PBEsol gives the band of the O-H stretch of weakly hydrogen-bonded OH bonded to Si (2 modes per cell) at the reacting site after the step O-MoCl4* + SiH4 → O-MoHCl3* + SiH3Cl (earlier: MoCl5 binds at O-H and loses Cl as HCl) on hydroxylated α-cristobalite SiO₂(101) (single silanols, 4.9 OH/nm²) (1.6 nm² per periodic cell) (remark: the product may have lower forms) a mean length of the stretching bonds of 0.980 Å.
rev-vdW-DF2 predicts that the band of the Ru-O stretch of O bonded to Mo and Ru (one mode per cell) at the reacting site after the step MoO2Cl2 → MoO2Cl* + Cl* on (2×2)-O/Ru(0001), 0.25 ML in hcp hollow sites (1.0 nm² per periodic cell) (remark: the product may have lower forms) has a mean length of the stretching bonds of 2.133 Å.